crystal; symmetry; case; theory; remark; result; measured
FNb₄O₅Rb; No. 123; -; DFT (r2SCAN); -; electronic density of states near the Fermi level (within about 0.4 eV) 0.201 states/eV per atom; -
CrSb; No. 194; from an initial WZ structure; revPBE; -; "electronic density of states near the Fermi level (within about 0.4 eV) 0.505 states/eV per atom; spin polarization ratio near the Fermi energy 74.14 %; maximum local spin moment 3.152 μ_B"; CrSb (B8_1 (NiAs type), P63/mmc): ordered moment 2.7 μB (for Cr, given as 2S, below Neel point, neutron diffraction)
Nb3TaC3Si; P3m1; on the lattice of Nb3VC3Si; DFT (PBE); -; electronic density of states near the Fermi level (within about 0.4 eV) 0.423 states/eV per atom; -
NbSn3S8; P-6m2; on the lattice of NbMo3S8; PBE+D3(BJ); -; electronic density of states near the Fermi level (within about 0.4 eV) 0.414 states/eV per atom; -
Br₁₀K₃ORe₂; No. 139; -; DFT (PBEsol); -; "electronic density of states near the Fermi level (within about 0.4 eV) 0.335 states/eV per atom; spin polarization ratio near the Fermi energy -38.62 %; maximum local spin moment 1.099 μ_B"; -
W2Re2S3Se5; P3m1; -; PBE+D3(BJ); -; electronic density of states near the Fermi level (within about 0.4 eV) 0.431 states/eV per atom; -
Co₄Si₄TiV₂Zr; No. 6; -; DFT (r2SCAN); -; electronic density of states near the Fermi level (within about 0.4 eV) 0.705 states/eV per atom; -
Si₈TaW₃; No. 71; -; DFT (PBE); doubtful: the average over energy may be far from the value at the Fermi level itself, and can even change the other way; electronic density of states near the Fermi level (within about 0.4 eV) 0.238 states/eV per atom; -
Ga₄Mn; No. 229; -; SCAN; doubtful; electronic density of states near the Fermi level (within about 0.4 eV) 0.252 states/eV per atom; -
La₂Zn₁₇; No. 166; uniaxial strain ε = +2.25% along [11̄00]; DFT (PBE); -; "electronic density of states near the Fermi level (within about 0.4 eV) 0.280 states/eV per atom; strain energy per atom 2.888 meV/atom; uniaxial stress (tension positive) 2.650 GPa"; -
Al₂C₄Ta₃Ti₃; No. 164; -; DFT (PBEsol); -; "electronic density of states near the Fermi level (within about 0.4 eV) 0.312 states/eV per atom; isotropic shear modulus μ (Hill approximation) 138.9 GPa; VRH-averaged elastic modulus E 337.6 GPa; C11 380.9 GPa; C12 105.5 GPa; C13 119.6 GPa"; -
C₃Ta₂W; No. 12; at 10 GPa; DFT (PBE); -; electronic density of states near the Fermi level (within about 0.4 eV) 0.346 states/eV per atom; -